First-principles data

[PBEsol] SnGe3 in P2/m, (100) surface, 6.8 Å film, hydrogen-capped (remark: doubtful: a label or description may not fit the structure that was computed): E_surf with the bulk solid and H2 molecules as reference states = 0.306 J/m²